Calculated properties

hexagonal gallium nitride, complex of a Ca atom occupying a Ga lattice site and a P atom occupying a N lattice site (CaGa–PN), N↑ − N↓ equivalent to 1 μB at q = +2 and 0 μB at q = +1, higher-lying local minimum at q = +1
functional: HISS
remark: it has rearranged away from the named sites; one charge is never the lowest (negative U)
mass-weighted displacement ΔQ between charge states +2 and +1: 2.93 amu^½ Å
maximum atomic displacement between charge states +2 and +1: 0.23 Å

IGZO (InGaZnO$_4$) [P2/m], complex of a Mg atom occupying a Zn lattice site and a W atom occupying an In lattice site (MgZn–WIn), Ga and Zn ordered in rows, charge +2, spin 1/2, on the In site with 6 O at a mean 2.19 Å, about C1 symmetry, nucleus: In with 6 O at 2.13 to 2.29 Å, 3.35 Å from the atom with the most spin, mean of 2 alike
functional: r²SCAN on HSE06 geometries
remark: sensitive to the k-mesh; the isotropic part lacks core polarization
¹¹⁵In isotropic hyperfine constant: 472 MHz
axial hyperfine parameter b for indium-115 (with A∥ = a + 2b): 5.15 MHz

hydroxylated α-cristobalite SiO$_2$(101) (single silanols, 4.9 OH/nm²), band of the antisymmetric deformation of CH3 bonded to Si (4 modes per cell) at the reacting site after the step O-H* + SiMe3(NEt2) → O-SiMe2(NEt2)* + CH4, simulation cell of 1.6 nm²
functional: DFT (PBEsol)
remark: such values missed their lab check in r2SCAN+rVV10; the product may have lower forms
intensity-weighted band center in the harmonic approximation: 1384 cm⁻¹

V solute at the Σ5(210)[001] STGB in bcc Mo, solute replacing Mo at the GB plane, 0.89 nm² of boundary per solute atom
functional: r2SCAN meta-GGA
remark: this method missed its lab check
dopant or impurity segregation energy, bulk Mo substitutional site as zero (negative if trapped): 0.00 eV

4H-silicon carbide, complex of a vanadium atom occupying a Si lattice site and interstitial C, 4H polytype, charge 0, spin 1/2, on the quasi-cubic site of Si, about Cs symmetry, nucleus: V with 5 C at 1.87 to 2.04 Å, part of the defect and with the most spin
functional: r²SCAN on HSE06 geometries
∫(ρ↑ − ρ↓) dV over the atom's Voronoi cell: 0.607 electrons

zinc-blende GaAs [F-43m], interstitial Mo, in its lowest form at each charge
functional: HSE06 hybrid DFT
formation energy relative to the unstrained crystal at -1.5% hydrostatic volume strain, charge +1, Fermi energy at the valence band edge: 59 meV
formation energy relative to the unstrained crystal at +1.5% hydrostatic volume strain, charge +1, Fermi energy at the valence band edge: -54 meV
formation energy relative to the unstrained crystal at -2% biaxial strain in the (001) plane, most stable orientation, defect charge +1, Fermi energy at the valence band edge: 157 meV
formation energy relative to the unstrained crystal at +2% biaxial strain in the (001) plane, most stable orientation, defect charge +1, Fermi energy at the valence band edge: 46 meV
change in defect formation energy at -1% strain under uniaxial stress along [110] for charge state +1, most favorable orientation, Fermi level at the VBM: 73 meV
change in defect formation energy at +1% strain under uniaxial stress along [110] for charge state +1, most favorable orientation, Fermi level at the VBM: 3 meV

beta-Si$_3$N$_4$ (0001) surface bearing 6.0 NH$_2$ and 6.0 NH per nm², etch step (*N)SiF3 + HF(g) + HF(g) → *NH + HF(g) + SiF4(g) (HF breaking the last Si-N back bond, with a second HF as the proton's relay; once the site has reacted with 2 HF; the site also has a dative bond), cell area 1.50 nm²
functional: r²SCAN+rVV10
remark: this method missed its lab check on barriers; a higher saddle may lie on the way; a lower path may exist; other bonds change too; the reference surface relaxed to a lower form; the saddle covers only a later part of the step
activation energy from the adsorbed state: 2.07 eV

bixbyite indium oxide, complex of a Ga atom occupying an In lattice site and a Mo atom occupying an In lattice site (GaIn–MoIn), charge +2, spin 1/2, on the In site with 6 O at a mean 2.19 Å and the In site with 6 O at a mean 2.19 Å, about C1 symmetry, nucleus: Mo with 6 O at 1.82 to 2.21 Å, part of the defect and with the most spin
functional: DD-PBE0 on HSE06 geometries
∫(ρ↑ − ρ↓) dV over the atom's Voronoi cell: 0.817 electrons

Si dangling bond back-bonded to three O atoms near the interface of SiO$_2$ on Si$_{0.5}$Ge$_{0.5}$(001) strained to Si, 3.6 Å into the amorphous SiO2 from interface 2, total charge 0, reaction: Si-Cl + H2O → Si-OH + HCl
functional: HISS
remark: one path at one site in one model; the reactants have a lower arrangement; not checked against measurements
forward activation energy: 1.21 eV
ΔE$_{rxn}$: -0.25 eV

interstitial F atom beneath the NiAl(100) surface with Al termination, least strongly bound atom of the F adlayer (4.5 nm⁻², 3 per cell), lowest-energy site at a depth of up to 2.15 Å, other adatoms remaining on the surface
functional: rev-vdW-DF2
remark: metastable, as a structure with another adatom moved lies lower
maximum displacement d$_{max}$ of any host atom in response to all F in the supercell: 1.03 Å
substrate distortion energy E$_{dist}$ per cell from all fluorine atoms combined: 1.59 eV

Mo3Al [Pm-3n], P migration by the interstitial mechanism
functional: r²SCAN+rVV10 on rescaled r²SCAN geometries
remark: not checked against measurements
migration barrier for 3D diffusion without ZPE correction: 0.24 eV
3D diffusion barrier with r2SCAN zero-point correction: 0.22 eV

alpha-quartz germanium dioxide [P3$_1$21], diffusion of interstitial Cl, path: the lowest for long-range travel along one line, charge -1
functional: DFT (PBEsol)
remark: a rival form or path lies close; not checked against measurements
minimum eigenvalue of ΔP$_{ij}$ = P$_{ij}$(saddle) − ⟨P$_{ij}$(ground state)⟩, averaged over orientations, P being the elastic dipole tensor (positive for expansion): -2.8 eV
intermediate principal value of the saddle-point elastic dipole tensor relative to the orientation-averaged ground state (positive = expansive): 1.0 eV
largest eigenvalue of ΔP$_{ij}$ = P$_{ij}$(saddle) − ⟨P$_{ij}$(ground state)⟩ averaged over orientations (positive for lattice expansion): 3.0 eV

hexafluoroacetylacetone (enol) adsorbed on Si(100)-(2×1), with one NH2 and one H on each dimer, and every NH2 on the same side of the row, coverage 0.85 per nm², reacted: 1 of its O on 1 Si, 1 of its C on 1 Si, inserted into a surface bond, and in the surface 1 Si-Si bond opened
functional: r²SCAN+rVV10
remark: not checked against measurements; other products may be lower
ΔE$_{ads}$, reactive, from the gas phase (exothermic < 0): -1.66 eV

a-Al$_2$O$_3$ on a-In$_3$GaZn$_2$O$_8$, In atom (bonded to 5 O at 2.04 to 2.48 Å; 4.1 Å from the defect's centre; 1.1 Å into the amorphous In3GaZn2O8 from the interface) at an O vacancy with added H (charge +3; 1.2 Å into the amorphous In3GaZn2O8 from the interface) in a stack
functional: r²SCAN ΔSCF on HSE06 geometries
remark: atoms' shifts narrowly missed their lab check; one small model of the interface; includes a wider rearrangement of the stack; atoms move off their sites; the passivant doesn't stay bonded at the defect; a final state kept from drawing electrons into an empty level
defect-induced shift in the In 3d binding energy of the same atom: 0.93 eV

complexation reaction [Ir(H$_2$O)$_6$]³⁺ + C$_3$H$_2$O$_4$²⁻ = [Ir(C$_3$H$_2$O$_4$)(H$_2$O)$_4$]⁺ + 2 H$_2$O in water, ligand, in any protonation state: malonate
functional: LC-ωPBE-D3(BJ)/SMD//B3LYP-D4 with no outer waters
remark: the same calculation in ωB97M-V/SMD missed its lab check; the method's mean absolute error on like measurements is 10.4 log units
log10 of the association constant at 25 °C: 27.3

CCHCHCC(ads) → CCHCHC(ads) + C(ads) on Rh(100)
functional: RPBE//rev-vdW-DF2
remark: not checked against measurements
Δ$_r$E for separately adsorbed species: -0.89 eV

indium aluminum phosphide InAlP$_2$ [P-4m2], H atom occupying a P lattice site (HP)
functional: G₀W₀@r²SCAN + r²SCAN relaxation energies
remark: a charge may not be stable; not converged with the cell's size; not checked against measurements
E(-/2-) - E$_{VBM}$: 2.14 eV

bare α-Al2O3(0001), one impact of a neutral 50 eV Ar atom, incident along the normal, aimed at a point 0.1 Å from the highest Al atom, on a line that passes 0.10 Å from Al at the top and 1.61 Å from O 0.1 Å below the top, slab at 0 K, depths below the host's highest atom, negative above it
functional: r²SCAN molecular dynamics
remark: one trajectory, not a mean
distance from the projectile to the nearest atom at 0.8 fs: 3.87 Å
distance from the projectile to the nearest atom at 5 fs: 3.22 Å
distance from the projectile to the nearest atom at 9.2 fs: 2.57 Å
distance from the projectile to the nearest atom at 13.4 fs: 1.92 Å
distance from the projectile to the nearest atom at 18.5 fs: 1.32 Å
distance from the projectile to the nearest atom at 19.4 fs: 1.31 Å

amorphous gallium-zinc oxide (5:1 Ga:Zn), O atom (bonded to 3 Ga; 3.38 Å from the defect) at interstitial H (charge -1; as a hydroxyl; nearest metals Zn at 2.5 Å, Ga at 2.5 Å, Zn at 2.6 Å, Ga at 2.8 Å and Ga at 3.0 Å)
functional: r2SCAN meta-GGA
remark: not checked against measurements; a learned potential made the glass; metals trap two of the electrons; without the cell's charged background, about 0.2 eV higher per unit of positive charge; with the core hole its sign may differ
initial-state O 1s core-level binding energy shift relative to the O average in the defect-free film: -0.48 eV
initial-state O 1s core-level binding energy shift relative to the same atom in the defect-free structure: -0.49 eV

N on O's site in amorphous Ga-Zn oxide (Ga:Zn = 1:5), at an O site originally bonded to Zn at 1.85 Å, Zn at 1.94 Å, Zn at 2.02 Å, Zn at 2.44 Å
functional: DD-PBE0
remark: a learned potential made the glass; not checked against measurements, and a related check on crystals missed; a single hole may be bound too weakly; one site in one model; includes a lasting rearrangement of the glass
E$_{CBM}$ - E(+/0): 1.15 eV

hydroxylated monoclinic HfO$_2$(-111) slab carrying 2.3 bridging and 2.3 terminal OH groups per square nanometer, band of the Ta-Cl stretch of Cl bonded to Hf and Ta (mixed with the Ta-Cl stretch of Cl bonded to Ta; one mode per cell) at the reacting site after the step O-H* + TaCl5 → O-TaCl4* + HCl, simulation cell of 1.3 nm²
functional: DFT (PBEsol)
remark: the product may have lower forms
mean internuclear distance r of the bonds taking part in the stretch: 2.429 Å

O$_2$(ads) → 2 O(ads) on the Ru(10-15) surface with a preadsorbed dmpd coverage of 1.2 nm⁻², 1.69 nm² cell, dmpd: 2,4-dimethylpentadienyl
functional: r²SCAN+rVV10//rev-vdW-DF2
remark: the same calculation in rev-vdW-DF2 missed its lab check on clean surfaces' barriers
reverse E$_a$ relative to isolated adsorbed products: 3.86 eV

gas-phase dissociative ionization e⁻ + Zr(NMe2)3(SMe) → Zr(NMe2)2(SMe) + NMe2⁺ (rearranged) + 2 e⁻
functional: B2GP-PLYP-D3(BJ)//ωB97X-D3(BJ)
remark: not checked against measurements
thermodynamic threshold (T = 0 K): 9.71 eV

additional Cl atom adsorbed on the Si-terminated (10-12) surface of TaSi$_2$ carrying 9.2 preadsorbed Cl per nm², A = 1.53 nm²
functional: rev-vdW-DF2
remark: the surface itself rearranges; the layer rearranges into a higher form than its reference, and a lower one may exist; an adsorbed state may be short-lived; the layer has a lower arrangement that the search missed; may include a further rebuilding of the surface; the layer is metastable
nearest surface Si distance from adsorbate Cl: 2.30 Å
nearest surface Ta distance from adsorbate Cl: 2.59 Å